- titania(B), +0.5% axial strain in the [100] direction: PBEsol (remark: doubtful) directionally averaged hole effective mass (harmonic mean) 3.857 mₑ; vs measured: unstrained TiO2 (anatase, I41/amd): hole mass = 0.8 m_e (298 K)
- In2Al3P4Sb in Cm: PET-MAD-S 1.6 (machine-learned potential) (remark: without LO-TO splitting) highest-frequency Γ mode without LO–TO splitting 423 cm^-1